Simulation summary

formula, symmetry, method, result
orthorhombic In3Ag3Y3Sr2Ba, "Imm2, #44", PBEsol, average distance d_avg from Ba to the 8 nearest atoms 3.394 angstrom
monoclinic CuSrBaSi2O7, "P2_1, #4", HSE06, average distance d_avg from Ba to the 8 nearest atoms 2.812 angstrom; average distance d_avg from Sr to the 8 nearest atoms 2.690 angstrom